First-principles data

Calculations on the etch step (*Si)SiF3 + HF(g) + H2O(g) → *SiH + H2O(g) + SiF4(g) (HF breaking the last Si-Si back bond, with H2O as the proton's relay; once the site has reacted with 2 HF) on Si0.5Ge0.5(100)-(2×1), with one H on each dimer atom (at the Si that starts bonded to F at 1.58, F at 1.59, F at 1.59 and Si at 2.33 Å, whose 2.33 Å bond breaks, 1.22 nm² cell) with r²SCAN+rVV10 (remark: its k-points omit Γ, so the gap may be too wide; one random arrangement of the alloy) yield a highest occupied level of the slab (before the step, relative to vacuum) of -5.35 eV and a lowest unoccupied level of the slab (before the step, relative to vacuum) of -3.55 eV.

Calculations on the etch step (*O)3Ge(OH) + HF(g) → (*O)3GeF + H2O(g) (HF replacing OH; Ge in place of the reacting Si atom) on α-cristobalite SiO2(101) surface with 4.9 single silanols/nm² (1.63 nm² cell) with r²SCAN+rVV10 yield a highest occupied level of the slab (after the step, with any gaseous product gone, relative to vacuum) of -8.28 eV, a lowest unoccupied level of the slab (after the step, with any gaseous product gone, relative to vacuum) of -1.99 eV and a change in the cell's outward dipole (after the step, with any gaseous product gone, from the surface before the step) of 0.00 e Å.

Calculations on a full inhibitor layer of 1,3-dimethylimidazol-2-ylidene (bound by IMe + H* → C5H9N2*) on amorphous HfO2 surface with an OH density of 6.7 nm⁻² (1.19 nm² cell, 0.8 molecules per nm²) with r²SCAN+rVV10 (remark: one more molecule would fit; one patch of a glass that a learned potential made) yield a highest occupied level of the slab (relative to vacuum) of -4.90 eV and a lowest unoccupied level of the slab (relative to vacuum) of -1.46 eV.

Calculations on the etch step (*N)SiF3 + F2(g) → *NF + SiF4(g) (F2 breaking the last Si-N back bond; once the site has reacted with 2 HF) on amorphous Si3N4 with 4.3 × 10¹⁴ F/cm² and 4.3 × 10¹⁴ NH/cm² (at the Si that starts bonded to F at 1.57, F at 1.58, F at 1.58 and N at 1.67 Å, whose 1.67 Å bond breaks, 1.16 nm² cell) with r²SCAN+rVV10 (remark: its edge-sharing tetrahedra may be unusually reactive; one patch of a glass that a learned potential made; one site of one small amorphous model; the surface is metastable, as it has a lower form) yield a highest occupied level of the slab (after the step, with any gaseous product gone, relative to vacuum) of -6.27 eV, a lowest unoccupied level of the slab (after the step, with any gaseous product gone, relative to vacuum) of -2.19 eV and a change in the cell's outward dipole (after the step, with any gaseous product gone, from the surface before the step) of -0.03 e Å.